First-principles data

Crystal  Symmetry  Case  Method  Remark  Substitution energy [eV]
In3Ga2As2Sb3  C2  N substituting for As (next to 4 In), 1 in 6  SCAN+rVV10  doubtful: it includes the strain energy of another functional's geometry  1.40
In6AlP6As  P1  Se substituting for P (Se_{P}) (site 4 of 6), 1/12 substitution  HSE06 hybrid DFT  doubtful  0.58